CdSnO3 (R32), neutral Sn vacancy, 30-atom cell
functional: PBEsol
average nearest-neighbor outward relaxation at the defect site: 0.209 Å
maximum host-atom displacement Δr_max: 0.268 Å

Ba2CuO2Se (P4/mmm), neutral Cu vacancy, 24-atom cell
functional: PBE
average nearest-neighbor outward relaxation at the defect site: 0.197 Å
maximum host-atom displacement Δr_max: 0.197 Å

Mo2N4TaW (P-6m2), neutral W on the Mo site, 32-atom cell
functional: r2SCAN
average nearest-neighbor outward relaxation at the defect site: -0.014 Å
maximum host-atom displacement Δr_max: 0.048 Å

B2 RuTi, neutral Ti-site vacancy, 32-atom cell
functional: r2SCAN
average nearest-neighbor outward relaxation at the defect site: 0.028 Å
maximum host-atom displacement Δr_max: 0.084 Å

Al4CuPt3 (R3), neutral Cu-site vacancy, 32-atom cell
functional: r2SCAN
average nearest-neighbor outward relaxation at the defect site: -0.056 Å
maximum host-atom displacement Δr_max: 0.110 Å

LiNa2O6Rh3 (C2/m), neutral Na-site vacancy, 36-atom cell
functional: r2SCAN
average nearest-neighbor outward relaxation at the defect site: 0.025 Å
maximum host-atom displacement Δr_max: 0.442 Å

C2HfN3Zr4 (Cm), neutral Zr-site vacancy (site 1 of 4), 30-atom cell
functional: PBE
average nearest-neighbor outward relaxation at the defect site: 0.112 Å
maximum host-atom displacement Δr_max: 0.128 Å

kyanite (Al2SiO5) (P-1), neutral O vacancy (site 5 of 10), 32-atom cell
functional: PBEsol
average nearest-neighbor outward relaxation at the defect site: -0.019 Å
maximum host-atom displacement Δr_max: 0.068 Å

AlGa2P3 (P3m1), neutral Al on the Ga site (site 3 of 4), 48-atom cell
functional: PBEsol
average nearest-neighbor outward relaxation at the defect site: 0.004 Å
maximum host-atom displacement Δr_max: 0.008 Å

ordered TiSi0.5Ge0.5 (Pmmm), neutral Ge-site vacancy, 32-atom cell
functional: PBE
average nearest-neighbor outward relaxation at the defect site: -0.042 Å
maximum host-atom displacement Δr_max: 0.099 Å

PdPtSi (Amm2), neutral Si-site vacancy (next to 5 Pd and 4 Pt), 36-atom cell
functional: PBEsol
average nearest-neighbor outward relaxation at the defect site: -0.049 Å
maximum host-atom displacement Δr_max: 0.377 Å

NiPdSi2 (Pmn21), neutral Si on the Ni site, 32-atom cell
functional: PBE
average nearest-neighbor outward relaxation at the defect site: 0.072 Å
maximum host-atom displacement Δr_max: 0.262 Å

ordered Sc0.8In0.2N (C2/m), neutral N-site vacancy (next to 2 In and 4 Sc), 30-atom cell
functional: PBE
average nearest-neighbor outward relaxation at the defect site: 0.050 Å
maximum host-atom displacement Δr_max: 0.139 Å

CsNiCl3 (P63/mmc), neutral Cl vacancy, 30-atom cell
functional: PBEsol
average nearest-neighbor outward relaxation at the defect site: 0.115 Å
maximum host-atom displacement Δr_max: 0.157 Å

Mg2SnSiO6 (R3), neutral Mg-on-Sn antisite, 40-atom cell
functional: PBEsol
average nearest-neighbor outward relaxation at the defect site: 0.011 Å
maximum host-atom displacement Δr_max: 0.121 Å

PdS3Se3Ta2 (Cm), neutral S-site vacancy (site 3 of 3), 27-atom cell
functional: r2SCAN+D3(BJ)
average nearest-neighbor outward relaxation at the defect site: -0.014 Å
maximum host-atom displacement Δr_max: 0.305 Å

In2AlAs2Sb (Imm2), neutral As-on-Sb antisite, 30-atom cell
functional: PBE
average nearest-neighbor outward relaxation at the defect site: -0.141 Å
maximum host-atom displacement Δr_max: 0.148 Å

MgMnO3 (R-3), neutral Mg vacancy, 40-atom cell
functional: r2SCAN
average nearest-neighbor outward relaxation at the defect site: 0.094 Å
maximum host-atom displacement Δr_max: 0.161 Å

AsNiRh (P4/nmm), neutral Rh-site vacancy, 24-atom cell
functional: PBEsol
average nearest-neighbor outward relaxation at the defect site: -0.013 Å
maximum host-atom displacement Δr_max: 0.143 Å

ordered Cu2Sb0.5As0.5 (P4mm), neutral Cu-site vacancy (next to 1 As, 4 Cu and 4 Sb), 24-atom cell
functional: PBE
average nearest-neighbor outward relaxation at the defect site: -0.018 Å
maximum host-atom displacement Δr_max: 0.056 Å

Al5CuMoW (P4/mmm), neutral Al on the W site, 32-atom cell
functional: PBE
average nearest-neighbor outward relaxation at the defect site: 0.012 Å
maximum host-atom displacement Δr_max: 0.076 Å

GaTi2 (P63/mmc), neutral Ti-site vacancy (14-fold site), 36-atom cell
functional: PBEsol
average nearest-neighbor outward relaxation at the defect site: -0.018 Å
maximum host-atom displacement Δr_max: 0.267 Å

ordered WS1.25Se0.75 (Cm), neutral W-site vacancy (site 1 of 4), 24-atom cell
functional: r2SCAN+D3(BJ)
average nearest-neighbor outward relaxation at the defect site: 0.018 Å
maximum host-atom displacement Δr_max: 0.413 Å

F2SeZr (P4/mmm), neutral Zr-site vacancy, 32-atom cell
functional: PBEsol
average nearest-neighbor outward relaxation at the defect site: 0.391 Å
maximum host-atom displacement Δr_max: 1.159 Å

SiGe3S8 (C2), neutral S vacancy (site 3 of 4), 24-atom cell
functional: PBE
average nearest-neighbor outward relaxation at the defect site: -0.325 Å
maximum host-atom displacement Δr_max: 0.638 Å

ordered In0.5Ga0.5AlO3 (R3), neutral In on the Ga site, 40-atom cell
functional: PBE
average nearest-neighbor outward relaxation at the defect site: 0.109 Å
maximum host-atom displacement Δr_max: 0.142 Å

CaO4Pd3 (Pm-3n), neutral O-site vacancy, 32-atom cell
functional: r2SCAN
average nearest-neighbor outward relaxation at the defect site: -0.197 Å
maximum host-atom displacement Δr_max: 0.197 Å

zinc telluride (I-4m2), neutral Zn-site vacancy, under -1.2% of biaxial strain in the (001) plane, 32-atom cell
functional: PBE
average nearest-neighbor outward relaxation at the defect site: -0.183 Å
maximum host-atom displacement Δr_max: 0.184 Å

InGaAl2P4 (P-42m), neutral In vacancy, 32-atom cell
functional: PBE
average nearest-neighbor outward relaxation at the defect site: -0.152 Å
maximum host-atom displacement Δr_max: 0.152 Å

MgZnO2 (P3m1), neutral O vacancy (site 5 of 6), 48-atom cell
functional: PBEsol
average nearest-neighbor outward relaxation at the defect site: -0.191 Å
maximum host-atom displacement Δr_max: 0.304 Å

Al3LuO6 (R3), neutral Al-site vacancy (site 2 of 3), 40-atom cell
functional: r2SCAN
average nearest-neighbor outward relaxation at the defect site: 0.200 Å
maximum host-atom displacement Δr_max: 0.303 Å

ordered In0.5Ga0.5P (P3m1), neutral Ga on the In site (site 3 of 3), 36-atom cell
functional: PBE
average nearest-neighbor outward relaxation at the defect site: -0.140 Å
maximum host-atom displacement Δr_max: 0.151 Å